We ran r2SCAN+rVV10 on Bi2 Mn1 Na3 Se6 (P-1) and found that its electron effective mass m* is 1.10 m_e.

We ran DFT-r2SCAN on B2 Ir5 Mg2 Ru1 (P4/mbm) and found that its mean Bader charge on magnesium atoms is 1.66 e, its mean Bader charge on ruthenium atoms is 0.22 e, its mean Bader charge on iridium atoms is -0.77 e and its mean Bader charge on boron atoms is 0.14 e.

When Cr1 K3 Np3 S8 (R-3m) is calculated with r2SCAN+rVV10, the potassium 3p occupation number per atom is 6.0, the barycentre of the filled part of the K 3p band referenced to the Fermi energy is -14.38 eV, the chromium 3d occupation number per atom is 4.6, the barycentre of the filled part of the Cr 3d band referenced to the Fermi energy is -2.80 eV, the neptunium 6d occupation number per atom is 2.1 and the neptunium 5f occupation number per atom is 4.0.

When Au3 Ca1 Ge1 (I4mm) is calculated with DFT-r2SCAN, the interband imaginary permittivity ε″ at 0.5 eV is 32, the interband imaginary permittivity ε″ at 0.75 eV is 17, the interband imaginary permittivity ε″ at 1 eV is 18, the interband imaginary permittivity ε″ at 1.25 eV is 23, the interband imaginary permittivity ε″ at 1.5 eV is 22 and the interband imaginary permittivity ε″ at 2 eV is 16.

We ran DFT-r2SCAN on Cu1 Ga2 Pd1 Sr1 (P4/nmm) and found that its shear elastic modulus is 26.2 GPa, its E is 69.8 GPa, its Poisson's ratio σ is 0.33, its density ρ is 6.89 g/cm3, its hydrostatic bulk modulus is 67.3 GPa and its A^U is 2.6.

When Au1 La4 Rh2 (I-42d) is calculated with DFT-r2SCAN, the shear elastic modulus is 11.8 GPa, the E is 33.2 GPa, the Poisson's ratio σ is 0.40, the density ρ is 8.35 g/cm3, the hydrostatic bulk modulus is 56.9 GPa and the A^U is 1.4.

When Ba2 Cl2 Te1 (P-3m1) is calculated with r2SCAN+rVV10, the closest Ba–Cl contact distance is 3.12 Å and the closest Ba–Te contact distance is 3.53 Å.

We ran DFT-r2SCAN on Y2NbIr4Ga3 (P-4m2) and found that its ε′(633 nm) is 5.5 and its dielectric loss factor ε″ at 633 nm wavelength is 18.